Formula & Space group & Case & Functional & Remark & Result \\
\hline
Co5AlSi2 & P4/mmm, no. 123 & - & DFT-PBEsol & - & modulus of rigidity (G) 118 GPa; modulus of elasticity 301 GPa \\
Zn3Mn5O8 & R-3m, no. 166 & - & r2SCAN+U & - & maximum on-site magnetic moment 4.26 μ_B; magnetization 0.35 T; energy by which FM order is favored over the best competing order -46 meV per magnetic atom \\
LiCuZnCrO4 & P2/m & - & r2SCAN+U & with a gain too small to trust & turn angle per unit length of the magnetic spiral 164 ° per nm; spin-spiral wavelength λ 22 Å; angular deviation δθ from collinearity for the nearest twisted spin pair in the magnetic spiral 48 deg \\
CoScVS4 & C2/m, no. 12 & - & r2SCAN+rVV10 & - & ρ 3.77 g/cm³; energy above the convex hull of competing phases 59 meV per atom; energy of cohesion 5.11 eV atom⁻¹ \\
Li3In3Sn5 & P-42m, no. 111 & - & r2SCAN+rVV10 & - & magnetization M 0.00 μ_B/atom \\
YPaOs & Pnma & (301) surface & DFT (r2SCAN) & - & electron work function 3.30 eV \\
SnIrTeSe6 & P312, no. 149 & - & r2SCAN+rVV10 & - & magnetization M 0.00 μ_B/atom \\
Ti6Ni5Ga & P-1 & - & DFT (r2SCAN) & - & bulk modulus K 156 GPa \\
MoCo3Ni3 & R3, no. 146 & - & DFT (r2SCAN) & - & volume per atom 11.3 Å3/atom \\
Cd4TlBiAs4 & P2/m, no. 10 & - & r2SCAN+rVV10 & - & bulk modulus K 54 GPa \\
TaGe9 & Cmmm, no. 65 & - & DFT (r2SCAN) & - & magnetization M 0.00 μ_B/atom \\
Nb2WCoB3 & Cmcm, no. 63 & - & DFT (r2SCAN) & - & volume per atom 10.8 Å3/atom \\